Calculated properties

CuNiMg [Imma] | r2SCAN meta-GGA (remark: metallic, and in good metals electrons carry most of the heat) | electronic thermal conductivity by Wiedemann Franz at 300 K: 95 W/(m K) | bulk over shear modulus: 2.21 | longitudinal sound speed: 5.66 km/s | transverse sound speed: 3.01 km/s | mean sound speed: 3.36 km/s | Debye temperature: 421 K | minimum lattice thermal conductivity: 1.2 W/(m K)
CaMg2Au4 [Immm] | r2SCAN meta-GGA | permittivity at 633 nm (ε1): -14 | permittivity at 633 nm (ε2): 12
SnScCuS3 [P21/m] | r2SCAN meta-GGA | mean Bader charge (Cu): 0.43 e | mean Bader charge (Sc): 1.84 e | mean Bader charge (Sn): 1.17 e | mean Bader charge (S): -1.15 e
RhNiKF6 [Imma] | r²SCAN+U shifted to the HSE06 gap | refractive index at 589 nm (along a): 1.60 | refractive index at 589 nm (along b): 1.65 | refractive index at 589 nm (along c): 1.58
L12 LaTl3 [Pm-3m] | r2SCAN meta-GGA | formation energy: -0.4 eV/atom; vs experimental value: formation enthalpy = -0.468 eV/atom (AuCu3 type, 298 K, calorimetry)
CrTa2B2 [P4/mbm] | r2SCAN meta-GGA (remark: metallic, and in good metals electrons carry most of the heat) | electronic thermal conductivity by Wiedemann Franz at 300 K: 21 W/(m K) | bulk over shear modulus: 1.32 | longitudinal sound speed: 6.80 km/s | transverse sound speed: 4.17 km/s | mean sound speed: 4.61 km/s | Debye temperature: 611 K | minimum lattice thermal conductivity: 1.7 W/(m K)
CaIrP [I41md] | r2SCAN meta-GGA | unscreened plasma energy of free electrons: 3.12 eV | least unscreened plasma energy over polarisations: 2.83 eV | lowest plasmon: 16.46 eV | plasmonic quality −ε1/ε2 at 633 nm: 0.22 | sunlight absorbed by an opaque piece: 46 % | daylight through a 10 nm film: 33 %
La6P2NSe3 [C2/m] | r²SCAN+rVV10 | formation energy: -2.0 eV/atom
Mn7Sn(PO4)12 [P1] | r²SCAN+U | net magnetic moment: 0.2 μB/atom
Ba2In2O5 (barium indium oxide) [C2/m] | r2SCAN meta-GGA | elastic constant (C11): 142 GPa | elastic constant (C12): 73.1 GPa | elastic constant (C13): 36.0 GPa | elastic constant (C22): 185 GPa | elastic constant (C23): 86.0 GPa | elastic constant (C33): 104 GPa
AlIr4Mn3 [Pmmm] | r2SCAN meta-GGA | resistivity times mean free path along worst axis: 824 ×10⁻¹⁶ Ω m²
Mn2Cs3O4 [P21/c] | HSE06 hybrid DFT | computed least direct gap: 2.70 eV